formula & functional & remark & adatom hop rate per path along the second-easiest diffusion direction at 25 °C [s⁻¹] & adatom hop rate per path along the second-easiest diffusion direction at 100 °C [s⁻¹] & adatom hop rate per path along the second-easiest diffusion direction at 250 °C [s⁻¹] & adatom hop rate per path along the second-easiest diffusion direction at 400 °C [s⁻¹] \\
\hline
single Rh adatom on uncoated GaAs(110) & transition-state theory on PBEsol with r2SCAN+rVV10's prefactor & the same calculation in r2SCAN+rVV10 missed its lab check on barriers; it lies within the top layers, so is no ordinary adatom; the saddle lies beneath the surface & 6.8e-07 & 0.0034 & 54 & 12000 \\
a single W adatom on Cu(110) under 1.5% of biaxial tension & transition-state theory on PBEsol with r2SCAN+rVV10's prefactor & not checked against measurements; the adatom is metastable, as it's lower once it enters or rearranges the surface; functionals disagree on its spin & 2.3e-24 & 4.1e-17 & 7.7e-09 & 0.00029 \\
adsorbed Na monomer on Si(100)-(2×1) with one H at each end of every surface dimer & transition-state theory on r2SCAN+rVV10 & this method missed its lab check on barriers; may depend on the cell and k-mesh & 280000 & 5e+06 & 1.4e+08 & 8.6e+08 \\
isolated Sb adatom on W(211) & transition-state theory on PBEsol & the same calculation in r2SCAN+rVV10 missed its lab check on barriers & 6.7e-13 & 5.4e-08 & 0.021 & 26 \\